Simulation summary

We ran r2SCAN on CsInCuSe2 (Cmme) and found that its volume is 31.0 Å³/atom.